Calculated properties

We ran r²SCAN+rVV10 on La8CN3 (C2/m, no. 12) and found that its site moments (C) is -0.04 μB.